First-principles data

Compound, Space group, System, Theory, Remark, Result
MgMo₃S₄(001), No. 2, terminated by MgS over S, r²SCAN, -, γ_surf 0.50 J/m^2
zinc-blende GeSi, -, "interstitial Si, at the allowed chemical potentials that minimize its formation energy", r2SCAN with HSE06 band edges, -, defect formation energy E^f for a mid-gap Fermi level 3.93 eV
PrSc₃(BO₃)₄(102̄), No. 15, "terminated by half a plane of B₄O₁₂ over PrSc₃, from the bulk band edges", r²SCAN, 4f levels left out, ionization potential (IP) 7.77 eV
InGaZnO₄, No. 10, "Zn-on-Ga antisite adjacent to a H interstitial defect, ordered arrangement of the alloy atoms", HSE, shallow levels aren't counted, highest charge state in which the defect is stable 1 e; lowest stable charge state 0 e